We ran r²SCAN+rVV10 on a loss peak (mostly the bend of OH bonded to Si; the lower in wavenumber of 2 such) in the infrared difference spectrum (after less before, reacting groups only, field normal to the surface, 20 cm-1 line width) of the step O-H* + O-Hf(C5H5)(NMe2)2* → (O)2Hf(C5H5)(NMe2)* + HNMe2 (earlier: HfCp(NMe2)3 binds at O-H and loses NMe2 as HNMe2) on amorphous SiO2 with 4.1 OH per nm² (1.5 nm² cell) (remark: such values missed their lab check in r2SCAN+rVV10; one small patch, and a learned potential made the glass; the product may have lower forms) and found that its harmonic wavenumber is 1063 cm-1.